Si: silicon with 2 O added, structure c92d69 | r²SCAN | energy relative to the initial configuration: -0.52 eV